DFT results

## RbNaSnO3 [C2/c]
r²SCAN results
VB1–VB2 splitting: 0.00 eV

## Ta2Ru5Rh [Pbam]
r²SCAN results
unscreened Drude ħω_p: 6.10 eV
smallest eigenvalue of the unscreened plasma frequency tensor: 5.82 eV
lowest plasmon energy: 10.40 eV
LSPR quality factor −ε′/ε″ (λ = 633 nm): 0.07
solar energy absorption of an opaque layer: 31 %
visible light transmission (VLT) through a 10 nm film: 18 %

## Gd4Co3Ga16 [P4/mmm]
r²SCAN results
Vzz(Gd): 4.04 ×10²¹ V/m²
quadrupole asymmetry parameter for gadolinium: 0.91
size of the Gd NMR quadrupolar coupling CQ: 124 MHz
highest NQR transition frequency for Gd: 70.0 MHz

## CrB-type LuGa
r²SCAN results
remark: metallic, and in good metals electrons carry most of the heat
Pugh's ductility index (B/G): 1.48
longitudinal elastic wave velocity (vl): 4.04 km/s
shear sound velocity: 2.41 km/s
Debye velocity: 2.67 km/s
θ_Debye: 284 K
glass limit of κ_lat: 0.63 W/m-K

## Ni3Al9Si [P63/mmc]
r²SCAN results
elastic stiffness constant C11: 187 GPa
elastic stiffness constant C12: 109 GPa
elastic stiffness constant C13: 74.6 GPa
elastic stiffness constant C33: 238 GPa
elastic stiffness constant C44: 60.0 GPa

## Sr2Ca5Sn3N2 [Cmmm]
r²SCAN results
reflectance trough wavelength: 700 nm
R_min at the reflectivity dip: 35 %

## Pd5Au5Zn2 [C2/m]
r²SCAN results
optical absorption per unit volume of a small spherical particle in water between 400 and 700 nm: 21 μm²/μm³
optical absorption per unit volume of a small spherical particle in water between 700 and 1350 nm: 5.1 μm²/μm³

## AgIn(SeO4)2 [R-3]
r2SCAN shifted to the HSE06 gap results
n(0): 1.83
ε_inf: 3.35
RI at 589 nm: 1.86
optical birefringence (λ → ∞): 0.012
birefringence value (Δn) at λ = 589 nm: 0.012
V-number: 42

## Mn4GaAl3 [Pmmm]
r²SCAN results
elastic stiffness constant C44: 93.5 GPa
elastic stiffness constant C55: 113 GPa
elastic stiffness constant C66: 113 GPa

## Mg4In7Bi [C2/m]
r²SCAN results
Vzz(Bi): 46.9 ×10²¹ V/m²
quadrupole asymmetry parameter for bismuth: 0.11
size of the Bi NMR quadrupolar coupling CQ: 478 MHz
highest NQR transition frequency for Bi: 79.7 MHz

## BaGaSi [P63/mmc]
r²SCAN results
Vzz(Ga): 0.98 ×10²¹ V/m²
quadrupole asymmetry parameter for gallium: 0.00
size of the Ga NMR quadrupolar coupling CQ: 4.05 MHz
highest NQR transition frequency for Ga: 2.02 MHz
Vzz(Si): -1.70 ×10²¹ V/m²
quadrupole asymmetry parameter for silicon: 0.00

## PtHg4 [Im-3m]
r²SCAN results
unscreened Drude ħω_p: 3.30 eV
lowest plasmon energy: 9.22 eV
LSPR quality factor −ε′/ε″ (λ = 633 nm): 0.42
solar energy absorption of an opaque layer: 42 %
visible light transmission (VLT) through a 10 nm film: 24 %
mean interband ε″ (800–2500 nm): 25

## La2CoPdO6 [P21/c]
r2SCAN+U results
magnetization M: 0.00 μB per atom

## TaMnRu2 [P4/mmm]
r²SCAN results
dNN(Mn–Ru): 2.67 angstrom
dNN(Ta–Ru): 2.67 angstrom

## Ca2NiSi2 [C2/m]
r²SCAN results
ρλ along the worst axis: 37.1 ×10⁻¹⁶ Ω m²

## Y3Pt2Au [P4/mmm]
r²SCAN results
reflectance trough wavelength: 400 nm
R_min at the reflectivity dip: 28 %

## tungsten bronze Ba3TiNb4O15
r²SCAN results
me* (∥ ab): 3.4 m0
electron effective mass along c: 0.60 m0

## ZrTiAu2Ge4 [P4mm]
r²SCAN results
real relative permittivity (n² − k²) at 633 nm: -0.65
imaginary part of the dielectric constant at a wavelength of 633 nm: 29

## Ti8Zn [I4/mmm]
r²SCAN results
NN Ti–Ti separation: 2.86 angstrom
dNN(Ti–Zn): 2.87 angstrom

## Sr2VF7 [P21/c]
r2SCAN+U results
spacing between the uppermost valence band and the next one of like spin: 0.00 eV
ΔE to VB top of opposite spin: 2.80 eV

## Na5PS4Cl2 [Amm2]
r²SCAN results
dNN(P–S): 2.05 angstrom
dNN(Na–Cl): 2.63 angstrom

## BaYCuFeO5 [P4mm]
r2SCAN+U results
Vzz(Ba): 10.2 ×10²¹ V/m²
quadrupole asymmetry parameter for barium: 0.00
size of the Ba NMR quadrupolar coupling CQ: 58.3 MHz
highest NQR transition frequency for Ba: 29.1 MHz
Vzz(Y): -1.36 ×10²¹ V/m²
quadrupole asymmetry parameter for yttrium: 0.00

## Ga2S3 [I41md]
r2SCAN+rVV10 shifted to the HSE06 gap results
energy at which direct absorption first reaches 1 per micrometre: 3.80 eV
theoretical offset of the absorption onset above the band gap: 0.05 eV
energy at which direct absorption first reaches 10 per micrometre: 4.51 eV
direct contribution to the absorption coefficient at 589 nm: 0.00 per μm
photovoltaic efficiency limit of a 0.5 μm film from direct optical transitions: 0.3 %

## PtAg15 [P-6m2]
r²SCAN results
real relative permittivity (n² − k²) at 633 nm: -14
imaginary part of the dielectric constant at a wavelength of 633 nm: 6.2